DFT results

formula & symmetry & case & theory & interatomic distance of the most elongated Mo-Al neighbor pair at 12.5% strain in tension [Å] & interatomic distance of the most elongated Mo-Al neighbor pair at 15% strain in tension [Å] & interatomic distance of the most elongated Mo-Al neighbor pair at 17.5% strain in tension [Å] & interatomic distance of the most elongated Mo-Al neighbor pair at 20% strain in tension [Å] & interatomic distance of the most elongated Mo-Al neighbor pair at 22.5% strain in tension [Å] & interatomic distance of the most elongated Mo-Al neighbor pair at 25% strain in tension [Å] \\
\hline
cubic Mo$_{3}$Al & Pm-3n & Cr3Si-type structure, in tension along [110], other stresses relaxed & r2SCAN meta-GGA & 3.033 & 3.083 & 3.130 & 3.176 & 3.227 & 3.272 \\